{"compound": "single Cu adatom at an A-type step on Cu(111) with 50% Ag in the edge row, at every other site", "method": "r2SCAN+rVV10", "remark": "the added element's arrangement is assumed", "shortest distance to an Cu atom at the bottom of the step [Å]": 2.35, "atoms-in-molecules (Bader) charge at the step foot [e]": 0.03, "absolute Hirshfeld spin moment at the foot of the step [μ_B]": 0.00}